[r²SCAN] LiAu₂ [Cmcm, #63]: imaginary part of the dielectric constant due to interband transitions at 3 eV = 6.5, imaginary part of the dielectric constant due to interband transitions at 5 eV = 4.4
[r²SCAN] V₆MnAl [Pm-3, #200]: imaginary part of the dielectric constant due to interband transitions at 3 eV = 21, imaginary part of the dielectric constant due to interband transitions at 5 eV = 9.3
[r²SCAN] Fe₃Zn₅ [Cmmm, #65]: imaginary part of the dielectric constant due to interband transitions at 0.5 eV = 49, imaginary part of the dielectric constant due to interband transitions at 0.75 eV = 35, imaginary part of the dielectric constant due to interband transitions at 1 eV = 21, imaginary part of the dielectric constant due to interband transitions at 1.25 eV = 19, imaginary part of the dielectric constant due to interband transitions at 1.5 eV = 16, imaginary part of the dielectric constant due to interband transitions at 2 eV = 12
[r²SCAN] Y4IrIn3 [P4/mmm]: imaginary part of the dielectric constant due to interband transitions at 0.5 eV = 53, imaginary part of the dielectric constant due to interband transitions at 0.75 eV = 36, imaginary part of the dielectric constant due to interband transitions at 1 eV = 29, imaginary part of the dielectric constant due to interband transitions at 1.25 eV = 26, imaginary part of the dielectric constant due to interband transitions at 1.5 eV = 21, imaginary part of the dielectric constant due to interband transitions at 2 eV = 16
[r²SCAN] Hf3ZrSi2 [Fmm2]: imaginary part of the dielectric constant due to interband transitions at 3 eV = 17, imaginary part of the dielectric constant due to interband transitions at 5 eV = 8.2
[r2SCAN+rVV10] TaWSe₄ [P-6m2, #187]: imaginary part of the dielectric constant due to interband transitions at 0.5 eV = 3.1, imaginary part of the dielectric constant due to interband transitions at 0.75 eV = 0.48, imaginary part of the dielectric constant due to interband transitions at 1 eV = 0.72, imaginary part of the dielectric constant due to interband transitions at 1.25 eV = 2.6, imaginary part of the dielectric constant due to interband transitions at 1.5 eV = 4.4, imaginary part of the dielectric constant due to interband transitions at 2 eV = 3.9
[r²SCAN] Ba3Ag4Sn4 [Immm]: imaginary part of the dielectric constant due to interband transitions at 0.5 eV = 40, imaginary part of the dielectric constant due to interband transitions at 0.75 eV = 21, imaginary part of the dielectric constant due to interband transitions at 1 eV = 19, imaginary part of the dielectric constant due to interband transitions at 1.25 eV = 17, imaginary part of the dielectric constant due to interband transitions at 1.5 eV = 14, imaginary part of the dielectric constant due to interband transitions at 2 eV = 10
[r²SCAN] SrPd₂Al₂ [I4/mmm, #139]: imaginary part of the dielectric constant due to interband transitions at 0.5 eV = 52, imaginary part of the dielectric constant due to interband transitions at 0.75 eV = 44, imaginary part of the dielectric constant due to interband transitions at 1 eV = 42, imaginary part of the dielectric constant due to interband transitions at 1.25 eV = 34, imaginary part of the dielectric constant due to interband transitions at 1.5 eV = 24, imaginary part of the dielectric constant due to interband transitions at 2 eV = 7.2